Formula & Symmetry & Case & Method & Result \\
\hline
SnSiGe2 & P3m1 & +2% biaxial strain in the (0001) plane, other dimensions held & GFN1-xTB (tight binding) & energy relative to the unstrained cell 8.804 meV/atom; mean in-plane stress, positive in tension 2.620 GPa \\
MnGa2Se4 & I-42m, tetragonal & -0.8% (001) biaxial strain & SevenNet-0 (machine-learned potential) & energy relative to the unstrained cell 0.613 meV/atom; mean in-plane stress, positive in tension -0.476 GPa \\
NaAgH2O2 & Pma2 & +2.4% biaxial strain in the (010) plane & DFT (PBEsol) & energy relative to the unstrained cell 1.835 meV/atom; mean in-plane stress, positive in tension 1.417 GPa \\
Ir4GeSi3 & Pmc21 & - & SevenNet-0 (machine-learned potential) & volume 15 Å³ per atom \\
SiSn & P63mc, hexagonal & - & GFN1-xTB (tight binding) & bulk modulus 63 GPa \\
antiperovskite Ca3SnO & - & - & HSE06 hybrid DFT & theoretical smallest direct gap 0.465 eV \\
Sr2ZrNbO6 & I4/m, tetragonal & - & DFT-LDA & volume 13 Å³ per atom \\
WMo & Cmmm & on the lattice of TaMo & DFT (PBEsol) & theoretical band gap 0.0 eV \\
MgCdW2O8 & P2, monoclinic & +1.2% [001] uniaxial strain & r2SCAN meta-GGA & volume 12 Å³ per atom \\
Ga2AlP2N & P3m1, trigonal & -1.5% biaxial strain parallel to (11-20), zero out-of-plane strain & DFT (PBEsol) & energy relative to the unstrained cell 6.133 meV/atom; mean in-plane stress, positive in tension -3.909 GPa \\
Ti2VCu3 & P3m1 & at 15 GPa & PET-MAD-S 1.6 (machine-learned potential) & volume 12 Å³ per atom \\
LaC6 & Pm-3m, cubic & - & r2SCAN meta-GGA & theoretical band gap 0.0 eV \\